C₄H₈N₂O₃ (#14), interchange of one N atom and one O atom, charge: 0 / r2SCAN+rVV10 / ΔE for site exchange of a nearby atom pair 1.40 eV
iridium trioxide(10-11) slab (#167), O termination above Ir / r²SCAN / work function φ 6.49 eV
Ti2Ru3As2 (R3m), (01-12) surface, ending in half a plane of Ru over 2 Ti and, on the other side, ending in half a plane of Ru over As / r²SCAN / γ_avg 2.09 J m⁻² / directionally averaged mean tensile surface stress f 1.0 N/m
Zn5Se4S (R3m), Tm on Zn's site, site 3a at 0 0 0, in the growth that favours it most / r2SCAN with HSE06 band edges / defect formation energy ΔHD,q (q = +1, EF = EV) -0.47 eV / defect formation energy ΔHD,q (q = 0, EF = EV) 1.96 eV / defect formation energy ΔHD,q (q = -1, EF = EV) 4.87 eV